Simulation summary

GaBiO3 (Pcca); r²SCAN; mass density: 7.77 g/cm³; formation energy ΔEcp relative to the most competing phases: 16 meV atom⁻¹; atomisation energy per atom: 4.38 eV atom⁻¹
Fe2P-type palladium silicide; r²SCAN; mass density: 9.44 g/cm³; formation energy ΔEcp relative to the most competing phases: -102 meV atom⁻¹; atomisation energy per atom: 4.97 eV atom⁻¹; density of states at the Fermi energy: 0.19 per eV per atom [measured: density 9.59 g/cm³]
MgLa3O (Pm-3m); r²SCAN; mass density: 5.65 g/cm³; formation energy ΔEcp relative to the most competing phases: -27 meV atom⁻¹; atomisation energy per atom: 4.58 eV atom⁻¹; density of states at the Fermi energy: 0.71 per eV per atom
Ce2Co3Ga5 (Ibam); r²SCAN; mass density: 7.88 g/cm³; formation energy ΔEcp relative to the most competing phases: 53 meV atom⁻¹; atomisation energy per atom: 4.06 eV atom⁻¹; density of states at the Fermi energy: 0.58 per eV per atom
Sn3BaS4 (Pm); r2SCAN+rVV10; mass density: 4.89 g/cm³; formation energy ΔEcp relative to the most competing phases: 43 meV atom⁻¹; atomisation energy per atom: 4.08 eV atom⁻¹
Ni2CaGe2 (I4/mmm); PBEsol; mass density: 6.25 g/cm³; formation energy ΔEcp relative to the most competing phases: -38 meV atom⁻¹; density of states at the Fermi energy: 0.61 per eV per atom
BaSr2Y2Cu2PtO10 (C2/m); r2SCAN+U; mass density: 6.47 g/cm³; formation energy ΔEcp relative to the most competing phases: 42 meV atom⁻¹
Ag2CaO4 (I4_1/a); r2SCAN+rVV10; mass density: 6.08 g/cm³; formation energy ΔEcp relative to the most competing phases: -68 meV atom⁻¹; atomisation energy per atom: 4.01 eV atom⁻¹
potassium trisulfide (Cmc2_1); r2SCAN+rVV10; mass density: 2.20 g/cm³; formation energy ΔEcp relative to the most competing phases: -35 meV atom⁻¹; atomisation energy per atom: 3.19 eV atom⁻¹ [measured: density 2.12 g/cm³ (directly measured, not X-ray density)]
Ni3SeO6 (R3); r2SCAN+U; mass density: 5.98 g/cm³; formation energy ΔEcp relative to the most competing phases: 48 meV atom⁻¹
kyanite (Al2SiO5); r2SCAN+rVV10; mass density: 3.69 g/cm³; formation energy ΔEcp relative to the most competing phases: -12 meV atom⁻¹; atomisation energy per atom: 6.58 eV atom⁻¹ [measured: density 3.675 g/cm³ (kyanite, X-ray density)]
Pd2SnSe3 (P-3m1); r²SCAN; mass density: 7.41 g/cm³; formation energy ΔEcp relative to the most competing phases: 52 meV atom⁻¹; atomisation energy per atom: 3.55 eV atom⁻¹; density of states at the Fermi energy: 0.74 per eV per atom
Cr3AgO8 (C2/m); r2SCAN+U; mass density: 4.07 g/cm³; formation energy ΔEcp relative to the most competing phases: -15 meV atom⁻¹
mcbirneyite (copper(II) orthovanadate); r2SCAN+U; mass density: 4.49 g/cm³; formation energy ΔEcp relative to the most competing phases: 7 meV atom⁻¹ [measured: density 4.5 g/cm³ (mcbirneyite, calculated from X-ray cell)]
Mn2HgCuO6 (P1); r2SCAN+U; mass density: 7.28 g/cm³; formation energy ΔEcp relative to the most competing phases: 59 meV atom⁻¹
W7Nb (P4/mmm); r²SCAN; mass density: 17.80 g/cm³; formation energy ΔEcp relative to the most competing phases: 1 meV atom⁻¹; atomisation energy per atom: 7.82 eV atom⁻¹; density of states at the Fermi energy: 0.32 per eV per atom
Gd3Ga5O12 garnet; r²SCAN; mass density: 7.10 g/cm³; formation energy ΔEcp relative to the most competing phases: -44 meV atom⁻¹; atomisation energy per atom: 5.79 eV atom⁻¹ [measured: density 7.05 g/cm³ (garnet, synthetic, specific gravity)]
FeMnSi2 (P2_1); r²SCAN; mass density: 6.10 g/cm³; formation energy ΔEcp relative to the most competing phases: 40 meV atom⁻¹; atomisation energy per atom: 4.60 eV atom⁻¹
Pt2Ba3 (R-3); r²SCAN; mass density: 7.85 g/cm³; formation energy ΔEcp relative to the most competing phases: 20 meV atom⁻¹; atomisation energy per atom: 4.27 eV atom⁻¹; density of states at the Fermi energy: 0.48 per eV per atom
L12 Pd3Sn (Pm-3m); r²SCAN; mass density: 11.33 g/cm³; formation energy ΔEcp relative to the most competing phases: -42 meV atom⁻¹; atomisation energy per atom: 4.37 eV atom⁻¹; density of states at the Fermi energy: 0.21 per eV per atom
Ruddlesden–Popper V2Sr3O7; r²SCAN; mass density: 5.33 g/cm³; formation energy ΔEcp relative to the most competing phases: -1 meV atom⁻¹; atomisation energy per atom: 5.93 eV atom⁻¹
Cd4OS3 (P-43m); r²SCAN; mass density: 5.13 g/cm³; formation energy ΔEcp relative to the most competing phases: 68 meV atom⁻¹; atomisation energy per atom: 2.85 eV atom⁻¹
GaNaP (P-3m1); r²SCAN; mass density: 2.83 g/cm³; formation energy ΔEcp relative to the most competing phases: 94 meV atom⁻¹; atomisation energy per atom: 2.85 eV atom⁻¹; density of states at the Fermi energy: 0.03 per eV per atom
Cs2Zn3SnP4 (Cm); r2SCAN+rVV10; mass density: 4.69 g/cm³; formation energy ΔEcp relative to the most competing phases: 14 meV atom⁻¹; atomisation energy per atom: 2.86 eV atom⁻¹